Simulation summary

Calculations on tetragonal Mn1 Pt7 (space group I4/mmm) (on the lattice of TiPt7) with v2-sregTM yield a density of states within about 0.2 eV of the Fermi level of 1.029 states/eV per atom, a spin polarisation near the Fermi level of 20.04 % and a largest spin moment on one atom of 3.839 μB.
With DFT-LDA, we obtain for SnSbO4 (space group I-4m2) a density of states within about 0.2 eV of the Fermi level of 0.197 states/eV per atom.
Calculations on tetragonal Ir1 Mn8 (space group I4/mmm) (on the lattice of IrNi8) with AM05 yield a density of states within about 0.2 eV of the Fermi level of 1.515 states/eV per atom.
Calculations on C40 titanium disilicide (space group P6222) (+1% uniaxial strain along [1-100]) with HSEsol yield a density of states within about 0.2 eV of the Fermi level of 0.305 states/eV per atom, an energy relative to the unstrained cell of 1.461 meV/atom and a uniaxial stress, positive in tension of 3.404 GPa.
With optPBE-vdW, we obtain for tetragonal Fe4 Ni1 Pt5 (space group P4/mmm) (at 6 GPa) a density of states within about 0.2 eV of the Fermi level of 0.903 states/eV per atom, a spin polarisation near the Fermi level of -32.40 % and a largest spin moment on one atom of 2.850 μB.
With optB88-vdW, we obtain for Ti2Mo2CN (space group Imm2) (-4.5% biaxial strain in the (100) plane) a density of states within about 0.2 eV of the Fermi level of 0.739 states/eV per atom, an energy relative to the unstrained cell of 49.66 meV/atom and a mean in-plane stress, positive in tension of -16.81 GPa.
Calculations on cubic Al2 La6 N1 O1 (space group Fm-3m) (-3% biaxial strain in the (110) plane) with PBEsol+D3(BJ) (remark: doubtful) yield a density of states within about 0.2 eV of the Fermi level of 0.460 states/eV per atom.
With revTPSS, we obtain for hexagonal As1 B1 Hf1 Ti1 (space group P63mc) (on the lattice of HfTiAsP) a density of states within about 0.2 eV of the Fermi level of 0.405 states/eV per atom.
Calculations on tetragonal Bi1 In3 Te4 (space group I4/mmm) with HSE (remark: doubtful) yield a density of states within about 0.2 eV of the Fermi level of 0.360 states/eV per atom.
With optB86b-vdW, we obtain for tetragonal C4 Nb4 Ti1 (space group I4/m) (+2% uniaxial strain along [110], other dimensions held) a density of states within about 0.2 eV of the Fermi level of 0.488 states/eV per atom.
With GGA-PBEsol, we obtain for Ti3VPt2Si3 (space group P3m1) (remark: doubtful: the average over energy may be far from the value at the Fermi level itself, and can even change the other way) a density of states within about 0.2 eV of the Fermi level of 0.714 states/eV per atom.
With r²SCAN, we obtain for tetragonal S4 V5 (space group I4/m) (+0.5% uniaxial strain along [001]) a density of states within about 0.2 eV of the Fermi level of 0.613 states/eV per atom, an energy relative to the unstrained cell of 0.264 meV/atom and a uniaxial stress, positive in tension of 1.139 GPa.